Calculated properties

Ga2BN2Sb in P3m1
functional: r2SCAN+rVV10
ΔEf: -0.11 eV atom⁻¹

C2P4O4Se3 in C2/c
functional: optPBE-vdW
remark: doubtful: it includes the strain energy of another functional's geometry
ΔEf: -0.59 eV atom⁻¹

Ag5ZrLu4 in P4/mmm
functional: r2SCAN+SOC
ΔEf: -0.24 eV atom⁻¹

Al6AgCu2Co6 in Fmmm
functional: r²SCAN
remark: doubtful: it includes the strain energy of another functional's geometry
ΔEf: -0.22 eV atom⁻¹

LaCa3S4 in Cmmm
functional: r²SCAN
ΔEf: -2.41 eV atom⁻¹

Zn10Au3CuMg2 in Cm
functional: GGA-PBEsol
ΔEf: -0.17 eV atom⁻¹

CoAu2Sn2 in P3m1
functional: PET-OMat-S (machine-learned potential)
remark: doubtful: it relaxed to a cell whose proportions differ from the given one's by over 8%
ΔEf: -0.01 eV atom⁻¹

Bi3Ba4LiO12 in Im-3m
functional: r²SCAN
ΔEf: -2.04 eV atom⁻¹

K2N2F in C2/m
functional: PET-MAD-S 1.6 (machine-learned potential)
ΔEf: -1.30 eV atom⁻¹

IrCaP in Pmc2_1
functional: r²SCAN
ΔEf: -1.07 eV atom⁻¹

Mo3CAs in Cmcm
functional: r2SCAN+SOC
ΔEf: -0.10 eV atom⁻¹

ordered Hg0.8Cd0.2Se0.4Te0.6 in R3m
functional: GGA-PBEsol
ΔEf: -0.22 eV atom⁻¹

YCoGe in P63/mmc
functional: GGA-PBEsol
ΔEf: -0.64 eV atom⁻¹

PtV2Ge4 in R-3m
functional: HSE
remark: doubtful
ΔEf: -0.30 eV atom⁻¹

Ag2TiN2 in P-3m1
functional: r²SCAN
ΔEf: -0.34 eV atom⁻¹

ordered Ta0.25Nb0.75As0.25P0.75 in Cm
functional: PET-MAD-S 1.6 (machine-learned potential)
ΔEf: -1.00 eV atom⁻¹

In3Cr2Hf3 in Immm
functional: SOGGA
remark: not the ground state; doubtful: it includes the strain energy of another functional's geometry
ΔEf: 0.08 eV atom⁻¹

MnInLi2Se4 in P2/m
functional: GGA-PBEsol
ΔEf: -0.73 eV atom⁻¹

C12H16CdN2Se8 in C2/m
functional: HSE06+D3(BJ)
remark: doubtful: it includes the strain energy of another functional's geometry
ΔEf: 0.09 eV atom⁻¹

WTa2HfC3 in R3m
functional: r²SCAN
ΔEf: -0.62 eV atom⁻¹

AlNi2Cr in Pm-3m
functional: MACE-MPA-0 (machine-learned potential)
remark: not the ground state
ΔEf: -0.21 eV atom⁻¹

CrMo3WC5 in Amm2
functional: MS-PBEl
remark: doubtful: it includes the strain energy of another functional's geometry
ΔEf: -0.01 eV atom⁻¹

ordered Sr0.5Ca0.5O in P-3m1
functional: HSE
ΔEf: -2.74 eV atom⁻¹

GaZnSr6 in Cmmm
functional: GGA-PBEsol
ΔEf: -0.13 eV atom⁻¹

Ga2Os2LaC in P4/mmm
functional: HSE
ΔEf: -0.35 eV atom⁻¹

HgSbAs in C2/m
functional: SevenNet-0 (machine-learned potential)
remark: doubtful: it includes the strain energy of another functional's geometry
ΔEf: 0.08 eV atom⁻¹

Zn5PbS5Se in P3m1
functional: HSE
remark: doubtful: it includes the strain energy of another functional's geometry
ΔEf: -0.79 eV atom⁻¹

PtMgSi in Pnma
functional: MACE-MPA-0 (machine-learned potential)
ΔEf: -0.74 eV atom⁻¹

Bi3InAg2 in Amm2
functional: r²SCAN
ΔEf: 0.15 eV atom⁻¹

Al3MoTi4 in P4/mmm
functional: rSCAN
remark: doubtful: it includes the strain energy of another functional's geometry
ΔEf: -0.36 eV atom⁻¹

CrTi4N5 in R-3m
functional: r²SCAN
ΔEf: -1.74 eV atom⁻¹

C4H7BrClNS2 in Cc
functional: PET-MAD-S 1.6 (machine-learned potential)
ΔEf: -0.14 eV atom⁻¹